Calculated properties

At the DFT-PBEsol level, WO3 (Pm-3m) (+1.5% biaxial strain in the (110) plane, other dimensions held) shows an E(ε) − E(0) of 10.31 meV/atom and a mean in-plane normal stress in the tension-positive convention of 8.011 GPa.
According to DFT-PBE, YInGa2O6 (Cm) (+1.2% uniaxial strain along [100]) has an E(ε) − E(0) of 0.564 meV/atom and a stress along the uniaxial loading direction (positive for tension) of 1.336 GPa.
At the DFT-PBEsol level, monoclinic hafnium titanate (C2/m) (+1.5% strain applied along the [010] axis) shows an E(ε) − E(0) of 2.044 meV/atom and a stress along the uniaxial loading direction (positive for tension) of 3.586 GPa.
According to DFT-PBEsol, triclinic Si$_{2}$GeN$_{4}$ (P1) (+0.5% strain applied along the [010] axis) has an E(ε) − E(0) of 0.240 meV/atom and a stress along the uniaxial loading direction (positive for tension) of 1.425 GPa.
According to DFT-PBEsol, orthorhombic Ba$_{2}$ZrTiO$_{6}$ (Pmm2) (+1.5% strain applied along the [001] axis) has an E(ε) − E(0) of 1.536 meV/atom and a stress along the uniaxial loading direction (positive for tension) of 2.530 GPa.
According to PET-OMAD-S (machine-learned potential), rhombohedral Ge$_{9}$Si (R3m) (+2.4% biaxial strain parallel to (0001)) has an E(ε) − E(0) of 11.76 meV/atom and a mean in-plane normal stress in the tension-positive convention of 3.296 GPa.
At the PET-OMat-S (machine-learned potential) level, alpha-titanium (P6$_{3}$/mmc) (+4.5% strain applied along the [11$\bar{2}$0] axis) shows an E(ε) − E(0) of 13.29 meV/atom and a stress along the uniaxial loading direction (positive for tension) of 3.971 GPa.
At the PET-OMat-S (machine-learned potential) level, trigonal Si$_{3}$C$_{2}$Sn (P3m1) (+2.4% biaxial (0001) strain at constant perpendicular cell length) shows an E(ε) − E(0) of 12.23 meV/atom and a mean in-plane normal stress in the tension-positive convention of 4.894 GPa.
At the PET-OMat-S (machine-learned potential) level, orthorhombic ScInGaN$_{3}$ (Imm2) (+1.2% biaxial strain parallel to (001)) shows an E(ε) − E(0) of 1.959 meV/atom and a mean in-plane normal stress in the tension-positive convention of 1.828 GPa.
At the DFT-PBE level, Ni2In3 (P-3m1) (+2% biaxial strain in the (0001) plane, other dimensions held) (remark: doubtful) shows an E(ε) − E(0) of 9.448 meV/atom.
According to PET-OMat-S (machine-learned potential), monoclinic Zn$_{2}$SSe (Cm) ([001], [010] shear strain component = +1.8%) has an E(ε) − E(0) of 0.601 meV/atom and a shear component of the stress tensor of 0.499 GPa.
According to DFT-PBEsol, monoclinic HfZr$_{2}$O$_{6}$ (C2) (+2.4% strain applied along the [100] axis) has an E(ε) − E(0) of 1.610 meV/atom and a stress along the uniaxial loading direction (positive for tension) of 0.994 GPa.
At the Stillinger-Weber (force field) level, wurtzite gallium mononitride (P6$_{3}$mc) (+2% biaxial (0001) strain at constant perpendicular cell length) shows an E(ε) − E(0) of 13.86 meV/atom and a mean in-plane normal stress in the tension-positive convention of 9.356 GPa.
According to DFT-PBEsol, tetragonal tantalum dioxide fluoride (P4/mmm) (-1.5% strain applied along the [110] axis) has an E(ε) − E(0) of 2.362 meV/atom and a stress along the uniaxial loading direction (positive for tension) of -3.118 GPa.
At the PET-OMat-S (machine-learned potential) level, rock-salt HfC (Fm-3m) (-1.6% biaxial strain in the (001) plane) shows an E(ε) − E(0) of 11.51 meV/atom and a mean in-plane normal stress in the tension-positive convention of -9.599 GPa.
According to SevenNet-l3i5 (machine-learned potential), rhombohedral Fe$_{3}$AlO$_{6}$ (R3) (+1.6% strain applied along the [0001] axis) has an E(ε) − E(0) of 1.905 meV/atom and a stress along the uniaxial loading direction (positive for tension) of 3.806 GPa.